Computed values

Crystal & Space group & Method & Bulk modulus [GPa] \\
\hline
ScCuSe$_2$ & P3m1 & r2SCAN+rVV10 & 79 \\